Computed values

| Formula | Symmetry | Method | Result |
|---|---|---|---|
| YB | R-3m | linear response in r2SCAN | electron-phonon mass enhancement parameter λ 0.64 |
| defect chalcopyrite zinc aluminum telluride | - | HSE06 hybrid DFT | magnetization M 0.00 μ_B/atom |
| PtTeIBr | P21/m | HSE06 hybrid DFT | theoretical energy gap 0.27 eV |
| Cu5O2(PO4)2 | P-1 | r2SCAN+U with independent particles and r2SCAN+U's gap | spread in the absorption edge across light polarizations 0.28 eV; high-frequency dielectric constant ε∞ in the independent-particle approximation 4.11; absorption coefficient at 589 nm 0.82 per μm; maximum theoretical power conversion efficiency (PCE) of a solar absorber layer 30 nm thick 7.5 % |